Calculated properties

1. MgBe2B2O6 in Pnnm: GGA-PBEsol density ρ 3.181 g/cm3, ⟨d_NN⟩ 1.513 Å, cell parameter a 4.348 Å, unit-cell edge length b 5.111 Å, lattice constant c 7.513 Å, mean separation ⟨d⟩ between magnesium and its 6 closest neighbors 2.064 Å
2. Ag₂Au₄CuNiSn₄ in No. 12: GGA-PBE density ρ 11.19 g/cm3, ⟨d_NN⟩ 2.753 Å, cell parameter a 6.071 Å, unit-cell edge length b 13.30 Å, lattice constant c 5.885 Å, β (conventional cell) 92.09 °
3. ordered Cd₀.₅Hg₀.₅Te in No. 115: DFT-LDA density ρ 7.168 g/cm3, ⟨d_NN⟩ 2.771 Å, mean separation ⟨d⟩ between cadmium and its 4 closest neighbors 2.767 Å, mean separation ⟨d⟩ between mercury and its 4 closest neighbors 2.784 Å
4. AlGa₂In₉N₁₂ in No. 157: GGA-PBEsol density ρ 6.617 g/cm3, ⟨d_NN⟩ 2.056 Å, cell parameter a 5.949 Å, lattice constant c 11.20 Å, mean separation ⟨d⟩ between aluminum and its 4 closest neighbors 1.975 Å, mean separation ⟨d⟩ between gallium and its 4 closest neighbors 2.041 Å
5. Al4Sb2AsP in P-42m: GGA-PBE density ρ 3.656 g/cm3, ⟨d_NN⟩ 2.509 Å, cell parameter a 5.917 Å, lattice constant c 5.934 Å, mean separation ⟨d⟩ between antimony and its 4 closest neighbors 2.649 Å, mean separation ⟨d⟩ between arsenic and its 4 closest neighbors 2.522 Å
6. Pd₃Pt₂ in No. 12: GGA-PBEsol density ρ 16.05 g/cm3, ⟨d_NN⟩ 2.737 Å, cell parameter a 8.667 Å, unit-cell edge length b 3.887 Å, lattice constant c 6.134 Å, β (conventional cell) 134.7 °
7. In4AlAsP3Sb in P1: GGA-PBEsol density ρ 4.904 g/cm3, ⟨d_NN⟩ 2.500 Å, cell parameter a 5.951 Å, unit-cell edge length b 7.266 Å, lattice constant c 7.286 Å, mean separation ⟨d⟩ between phosphorus and its 4 closest neighbors 2.515 Å
8. In3AlN4 in Pm: GGA-PBE density ρ 6.104 g/cm3, ⟨d_NN⟩ 2.055 Å, cell parameter a 6.940 Å, unit-cell edge length b 3.441 Å, lattice constant c 10.33 Å, β (conventional cell) 109.5 °
9. Y3AsP2 in Immm: GGA-PBEsol density ρ 4.949 g/cm3, ⟨d_NN⟩ 2.806 Å, cell parameter a 3.994 Å, unit-cell edge length b 5.654 Å, lattice constant c 11.99 Å, mean separation ⟨d⟩ between arsenic and its 6 closest neighbors 2.850 Å
10. Ag₃Na₅Se₄ in No. 215: r²SCAN density ρ 4.441 g/cm3, ⟨d_NN⟩ 2.824 Å, cell parameter a 6.558 Å, mean separation ⟨d⟩ between sodium and its 4 closest neighbors 2.850 Å, mean separation ⟨d⟩ between silver and its 4 closest neighbors 2.824 Å
11. AsIn₃P₂ in No. 99: GGA-PBE density ρ 5.820 g/cm3, ⟨d_NN⟩ 2.618 Å, cell parameter a 3.985 Å, lattice constant c 8.646 Å, mean separation ⟨d⟩ between phosphorus and its 6 closest neighbors 2.786 Å
12. Co₂Fe₂NiPt₃ in No. 107: GGA-PBEsol density ρ 14.45 g/cm3, ⟨d_NN⟩ 2.530 Å, cell parameter a 3.714 Å, lattice constant c 14.56 Å, mean separation ⟨d⟩ between nickel and its 12 closest neighbors 2.648 Å, mean separation ⟨d⟩ between platinum and its 12 closest neighbors 2.655 Å
13. Ge₂N₈SiSn₃ in No. 8: GGA-PBE density ρ 6.535 g/cm3, ⟨d_NN⟩ 1.981 Å, cell parameter a 10.57 Å, unit-cell edge length b 6.177 Å, lattice constant c 6.105 Å, β (conventional cell) 125.1 °
14. Al₂N₄ScY in No. 25: GGA-PBE density ρ 4.624 g/cm3, ⟨d_NN⟩ 2.115 Å, cell parameter a 3.082 Å, unit-cell edge length b 4.591 Å, lattice constant c 6.190 Å, mean separation ⟨d⟩ between aluminum and its 6 closest neighbors 2.156 Å
15. ordered Na₂Se₂.₅S₀.₅ in No. 8: r²SCAN density ρ 3.545 g/cm3, ⟨d_NN⟩ 2.587 Å, cell parameter a 9.472 Å, unit-cell edge length b 7.307 Å, lattice constant c 7.024 Å, β (conventional cell) 90.61 °
16. Bi2Ta3NbGe4Sb2 in I4mm: GGA-PBEsol density ρ 11.39 g/cm3, ⟨d_NN⟩ 2.758 Å, cell parameter a 5.301 Å, lattice constant c 16.47 Å, mean separation ⟨d⟩ between niobium and its 9 closest neighbors 2.850 Å, mean separation ⟨d⟩ between tantalum and its 9 closest neighbors 2.843 Å